At the r2SCAN + SOC level, aluminum monoselenide (AlSe) (P63/mmc, #194) shows a undoped conductivity over relaxation time (a, 900 K) of 0.0012 ×10¹⁸ per Ω m s and a undoped conductivity over relaxation time (c, 900 K) of 0.0025 ×10¹⁸ per Ω m s.